Formula	Symmetry	Theory	Result
tetragonal Hg4SSe3	P-4m2	PET-OMAD-S (machine-learned potential)	elastic constant C44 20.82 GPa; Poisson's ratio (Hill average) 0.379; longitudinal speed of sound in a polycrystal 2.963 km/s; transverse speed of sound in a polycrystal 1.308 km/s; elastic Debye temperature 144.9 K
Sr4CdCuP2As2	Pm	r2SCAN	mean distance from the Cu site to its 3 nearest neighbours 2.378 Å